compound, space group, case, theory, remark, electronic DOS in a window of about ±0.4 eV centered on the Fermi energy [states/eV per atom]
V3Al, Pm-3n, "In substituting for Al, 12.5% In", N12, -, 1.456
FeTi2Si2, C2/m, "Sb substituting for Si (next to 3 Fe, 1 Si and 5 Ti), 1 in 12", r²SCAN+SOC, "doubtful: the average over energy may be far from the value at the Fermi level itself, and can even change the other way", 0.607